Calculated properties

With DFT-HSE06, we obtain for LuTaN₂ (P6₃/mmc) a calculated band gap of 0.2 eV.